Computed values

## NaMgAs in P4/nmm
a calculation of effective masses (r2SCAN on HSE06's structure, without spin-orbit coupling) results
mean hole mass: 0.67 mₑ
density-of-states mass of the electrons: 0.17 mₑ
electron mass in the lightest direction: 0.14 mₑ
electron mass in the heaviest direction: 0.26 mₑ
electrons' distance to the next band at their edge: 0.51 eV
density-of-states mass of the holes: 3.28 mₑ

## sulvanite-type copper vanadium selenide
strained cells' levels (r2SCAN, without spin-orbit coupling) results
electrons' deformation potential: 1.7 eV

## Ba2MgH6 in P-3m1
HSE06 results
calculated band gap: 3.89 eV

## double perovskite strontium aluminum tantalate in Fm-3m
r²SCAN results
electronic permittivity by r2SCAN: 4.02